{"formula": "(0001)-oriented wurtzite ZnO between shorted (111)-oriented iridium electrodes", "case": "monodomain ferroelectric 8 cation layers thick, fcc Ir constrained to its in-plane lattice, abrupt interfaces", "xc": "r2SCAN+rVV10", "remark": "the same calculation in HSE06 missed its lab check; carriers spilled into the film in r2SCAN+rVV10, so barriers and fields reflect a pinned band edge, not the interface", "conduction-band offset from the electrode Fermi level (P away from the interface) [eV]": -0.47, "Schottky barrier for electrons ΦBn (P toward the contact) [eV]": 0.47, "Φp (P pointing away from the interface) [eV]": 1.65, "EF − EV at the interface that the polarisation points towards [eV]": 0.71}
{"formula": "bare W(110) slab", "case": "reaction MoOCl4 → MoOCl3* + Cl* at a full inhibitor layer of aniline (bound by aniline → C6H6N* + ½ H2; 2.0 per nm²), at a gas pressure of 10 Pa, in a 1.48 nm² simulation cell", "xc": "transition-state theory on optB88-vdW//r2SCAN+rVV10", "remark": "not checked against measurements; the product can fall back, so it assumes a further step that takes 1 s; with estimated vibrations", "log10(r_net / s⁻¹) per site at 250 °C, competing reactions neglected": -3.9, "log10(r_net / s⁻¹) per site at 400 °C, competing reactions neglected": -3.0, "log10(r_net / s⁻¹) per site at 550 °C, competing reactions neglected": -2.5}
{"formula": "amorphous Al2O3 with 7.2 OH per nm²", "case": "reaction [C2H5O]* + MoO2Cl2 → Cl* + [C2H5O]MoO2Cl at a full inhibitor layer of ethanol (bound by EtOH + OH* → C2H5O* + H2O; 5.4 per nm²), less one molecule per cell,, 1.11 nm² cell, gas at 10 Pa", "xc": "transition-state theory on rev-vdW-DF2//r2SCAN+rVV10", "remark": "not checked against measurements; one patch of a glass that a learned potential made; the slab has a lower form; with estimated vibrations", "log10(r_net / s⁻¹) per site at 250 °C, competing reactions neglected": 2.0, "log10(r_net / s⁻¹) per site at 400 °C, competing reactions neglected": 1.3, "log10(r_net / s⁻¹) per site at 550 °C, competing reactions neglected": 0.9}
{"formula": "amorphous HfO2 surface with an OH density of 6.7 nm⁻²", "case": "tricarbonyl(trimethylenemethane)ruthenium adsorbed on a full inhibitor layer of butylphosphonic acid (bound by BuPO3H2 + OH* → PC4H10O3* + H2O; 3.3 per nm²), less one molecule per cell,, at a gas pressure of 10 Pa, in a 1.19 nm² simulation cell", "xc": "transition-state theory on ωB97M-V//r2SCAN+rVV10", "remark": "not checked against measurements; one patch of a glass that a learned potential made; with estimated vibrations", "log10 of the fractional coverage of physisorbed or chemisorbed intact molecules in equilibrium with the gas at 250 °C, not counting reactions": -6.0}